crystal; symmetry; system; method; remark; result
ferroelectric orthorhombic hafnium(IV) oxide; -; F_O–Mg_Hf, charge 0, spin 1/2, on the O site with 3 Hf at a mean 2.10 Å, about C1 symmetry, nucleus: F with 2 Hf at 2.10 to 2.22 Å and 1 Mg at 2.33 Å, part of the defect, 3.06 Å from the atom with the most spin; PBEsol on HSE06 geometries; "this charge is never the stable one; the electron may be partly the host's own; in a test radical the isotropic part was over 25% off the all-electron value"; "isotropic part of the fluorine-19 hyperfine coupling -2.86 MHz; ¹⁹F axial hyperfine parameter (A∥ − a_iso)/2 3.40 MHz"
SiO2(101) (α-cristobalite, 4.9 single silanols/nm²); -; "band of the bend of OH bonded to Si (mixed with the Si-O stretch of OH bonded to Si; motion of the slab's own bonds; one mode per cell) at the reacting site before the step O-H* + Hf(NEtMe)4 → O-Hf(NEtMe)3* + HNEtMe, simulation cell of 1.6 nm²"; GGA-PBEsol; "not checked against measurements; rough, from few k-points"; IR intensity per cell summed over both in-plane directions 110 km/mol
amorphous 1:1:2 indium-gallium-zinc oxide; -; "Ga atom (bonded to 4 O; 2.86 Å from the defect) at interstitial H (charge +1; as a hydroxyl; nearest metals Zn at 2.4 Å, Zn at 2.6 Å, Zn at 2.8 Å, Ga at 2.9 Å and In at 3.0 Å)"; LAK on r²SCAN geometries; "such values missed their lab check; a learned potential made the glass; includes a lasting rearrangement of the glass"; ⁷¹Ga quadrupolar coupling constant C_Q 15.2 MHz
O vacancy with 2 neighboring O replaced by 2 N, near the a-HfO2/a-SiO2 interface; -; 1.2 Å deep in a-HfO2, measured from interface 1; r²SCAN; "one site in one model; the same calculation in HSE06 missed its lab check"; (-1/-2) charge transition level above the VBM of amorphous HfO2 3.55 eV
dissociation of Ir(acac)3* into Ir(acac)2* and acac* on Ir(111) with 7.4 preadsorbed Si atoms per nm²; -; 1.61 nm² cell, acac: acetylacetonate; optB88-vdW//rev-vdW-DF2; "the same calculation in rev-vdW-DF2 missed its lab check on clean surfaces' barriers; DFT didn't follow the whole path"; "activation energy from the adsorbed reactant 1.38 eV; transition-state energy relative to the gas-phase reactant -0.93 eV"
Si–N bond cleavage in SiF3-NHCH3 (a cluster model of SiCN) by HF in aqueous solution; -; with 3 extra explicit water molecules and 1 M etchant, via an associative route; LC-ωPBE-D3(BJ)/SMD//B3LYP-D4; "this method missed its lab check; in ωB97M-V/SMD it lies below a neighboring minimum, so is no barrier from that side"; relative Gibbs energy of TS2 (2 H transfers, 25 °C, separated reactants = 0) -6.9 kJ mol⁻¹
a-Ga-Zn-O (cation ratio Ga:Zn = 2:1); -; "O atom (bonded to 3 Ga; 2.80 Å from the defect) at an O vacancy (charge 0; the missing O was bonded to 2 Ga and 1 Zn; nearest metals Ga at 1.4 Å, Ga at 1.5 Å, Zn at 2.1 Å, Zn at 3.1 Å and Ga at 3.1 Å)"; r²SCAN; "not checked against measurements; a learned potential made the glass; with the core hole its sign may differ"; "ΔE_B(O 1s, initial state) with respect to the pristine-film O average -0.05 eV; initial-state chemical shift of the O 1s XPS binding energy from the same atom's defect-free value -0.15 eV"
bare rutile TiO2(110); -; ordered monolayer of the carboxylic acid C8H8O2 (R-COOH → RCOO* + H*, R = benzyl, H* on a surface anion), 2-molecule cell, 3.49 molecules/nm²; r²SCAN+rVV10 on rev-vdW-DF2 geometries; "not checked against measurements; sensitive to the slab's thickness"; SAM formation energy per molecule vs the unfunctionalized surface and gas-phase precursor (negative if exothermic) -2.24 eV
cubic scandium sesquioxide; -; Zr_Sc–v_O, charge -1, on the Sc site with 6 O at 2.08 to 2.16 Å, atom: Zr with 5 O at 2.08 to 2.29 Å, part of the defect; r²SCAN; the vacancy's electrons may be shared out unevenly; QTAIM atomic charge of Zr in the ground state 1.22 e
wurtzite zinc monoxide; -; Au_i defect, at the energy minimum of the migration path; r²SCAN; "a rival form or path lies close; not checked against measurements"; "lowest eigenvalue of the elastic dipole tensor in charge state +1, with the Fermi level at the VBM (positive for lattice expansion) 19.0 eV; median eigenvalue of P_ij for q = +1 and E_F = E_v (positive = lattice expansion) 19.2 eV; P_1 in the +1 charge state for E_F = E_v (elastic dipole principal values ordered P_1 ≥ P_2 ≥ P_3, positive for dilatation of the crystal) 24.4 eV"
amorphous 4:1:1 indium-gallium-zinc oxide; -; "In atom (bonded to 6 O; 2.68 Å from the defect) at interstitial H (charge +1; as a hydroxyl; nearest metals In at 2.5 Å, In at 2.6 Å, In at 2.6 Å, In at 2.7 Å and Ga at 2.8 Å)"; LAK on r²SCAN geometries; "such values missed their lab check, which had only other elements; a learned potential made the glass"; ¹¹⁵In quadrupolar coupling constant C_Q -106 MHz
cubic yttrium sesquioxide; Ia-3; Co_Y defect, Y site with O coordination number 6 and average bond distance 2.28 Å, supercell moment 3 μB for charge +1, 4 μB for charge 0, metastable atomic arrangement for charge +1; DD-r²SCAN; "the same atoms are lower as another defect; the host also self-traps holes; such values missed their lab check"; "vertical optical emission energy, defect to valence band, charge 0 before capture 0.15 eV; vertical optical ionization energy, hole to the valence band, initial charge state +1 2.16 eV"
wurtzite aluminium nitride; -; Ga_Al–N_i, charge +1, spin 1, about Cs symmetry, nucleus: Al with 4 N at 1.86 to 1.90 Å, 5.28 Å from the atom with the most spin, mean of 2 alike; r²SCAN on HSE06 geometries; the isotropic part lacks core polarization; "²⁷Al isotropic hyperfine coupling constant 5.38 MHz; ²⁷Al anisotropic hyperfine constant b (A∥ = a + 2b) 0.52 MHz"
near-interface Si vacancy at pseudomorphic Ge on Si(001); -; 0.7 Å into the Si from interface 1, at a site bonded to 2 Ge + 2 Si, Fermi level at the VBM of Ge, against Si; r²SCAN; "one site in one model; a nearby site is lower; a lower state of another sort isn't counted; not checked against measurements"; "ΔE_f, charge state 0 3.12 eV; ΔE_f, charge state -1 2.84 eV; ΔE_f, charge state -2 2.78 eV"
amorphous SiOCN with 11 at.% H (Si40O40N18C10H14 model); -; reaction Si-C + HBr → Si-Br + H-C of one molecule with one Si-C bond, bond length 1.98 Å, site chosen for a low transition state and low product, attacked atom Si (2 O, 1 N, 1 C), leaving atom C (2 H, 2 Si, at 97°, 109° and 140° to the bond); r²SCAN+rVV10; "barely checked against measurements; the glass is a bond-switching model; probably about 0.2 eV too low, to judge by coupled cluster on molecules"; "transition state energy E_TS (referenced to the free gas and pristine glass) 0.48 eV; activation energy E_a from the lowest-energy pre-reaction state at the bond 1.08 eV"
conversion of surface-bound CH3CH2OH to surface-bound CH3CHOH and one H adatom on Mo(110) with acac preadsorbed at an areal density of 2.3 nm⁻²; -; 1.75 nm² cell, acac: acetylacetonate; harmonic transition-state theory on RPBE//rev-vdW-DF2; "the layer has a lower arrangement that the search missed; any barrier to entering the layer is left out"; log10 of the unblocked reaction probability per gas-surface encounter at 300 °C (no blocking by the layer) -16.9